Crystal & Symmetry & System & Method & Theoretical band gap [eV] \\
\hline
KNa2CdH5 & Immm & on the lattice of KNa2MgH5 & TASK & 2.49 \\
RuIr & Pmma, no. 51 & - & LDA & 0.00 \\